DFT results

compound	space group	case	theory	result
copper germanium telluride (Cu2GeTe3)	Cm	Pb_Ge, 1 of 5 replaced	optPBE-vdW	N(E) within ~0.4 eV of E_F 0.292 states/eV per atom
barium silicide (BaSi2)	P6/mmm	Cs_Ba, 4.17% Cs doping	rev-vdW-DF2	N(E) within ~0.4 eV of E_F 0.488 states/eV per atom
MoAl5	P6322	Mn_Mo, 25% Mn doping	r²SCAN	N(E) within ~0.4 eV of E_F 0.218 states/eV per atom
Nb3Si5C8	P3m1	Sb substituting for Si (site 5 of 5), 20% Sb	LDA	N(E) within ~0.4 eV of E_F 0.293 states/eV per atom
La5P4Sb	C2/m	neutral La vacancy (next to 5 P and 1 Sb), 30-atom cell	r²SCAN	N(E) within ~0.4 eV of E_F 0.475 states/eV per atom
TaB2	P-3m1	Zn substituting for Ta, 1 in 18	r²SCAN	N(E) within ~0.4 eV of E_F 0.295 states/eV per atom
Nb6Ta4MoTi	Imm2	-	r²SCAN	N(E) within ~0.4 eV of E_F 1.262 states/eV per atom; Nb6Mo5Ti–Nb6Ta5Ti mixing energy (Immm endmembers as reference) -1.771 meV atom⁻¹
Nb2CN	P-6m2	neutral C_N, 32 atoms per supercell	PBEsol	N(E) within ~0.4 eV of E_F 0.408 states/eV per atom
In3S4	I41/amd	Pt substituting for In (4-fold site), 1 in 12	PBEsol	N(E) within ~0.4 eV of E_F 0.170 states/eV per atom
corundum-type vanadium trioxide	R-3c	Cd_V, 1 of 16 replaced	r²SCAN	N(E) within ~0.4 eV of E_F 0.415 states/eV per atom; spin polarization near the Fermi level 99.47 %; M_tot per cell 29 Bohr magnetons; maximum spin magnetic moment on a single atom 1.717 Bohr magnetons
V2Te3	R-3c	neutral v_V, 30 atoms per supercell	PBEsol	N(E) within ~0.4 eV of E_F 0.791 states/eV per atom; spin polarization near the Fermi level 3.48 %; M_tot per cell 1.459 Bohr magnetons; maximum spin magnetic moment on a single atom 1.593 Bohr magnetons
Nb3N2	R-3c	neutral N vacancy, 40-atom cell	HSE06	N(E) within ~0.4 eV of E_F 0.340 states/eV per atom
Sc2HfIn	P4/mmm	Cd_Sc, 1 of 16 replaced	PBEsol	N(E) within ~0.4 eV of E_F 0.890 states/eV per atom
NbNi2	I4/mmm	neutral Ni-on-Nb antisite, 27-atom cell	rSCAN	N(E) within ~0.4 eV of E_F 0.700 states/eV per atom
Mo7Ag	P4/mmm	neutral Mo_Ag, 32 atoms per supercell	mBEEF	N(E) within ~0.4 eV of E_F 0.741 states/eV per atom
A15 Nb3Si	Pm-3n	-	HISS	N(E) within ~0.4 eV of E_F 0.845 states/eV per atom